[ωB97M-V/SMD//B3LYP-D4 with no outer waters] aqueous conversion of [VCl2(OH)2(H2O)2]⁻ (octahedral, triplet) to [VCl2(OH)2(H2O)]⁻ (trigonal bipyramidal, triplet), water gained or lost referenced to the liquid (remark: not checked against measurements): Gibbs energy change under standard-state conditions at 25 °C = -5.9 kJ mol⁻¹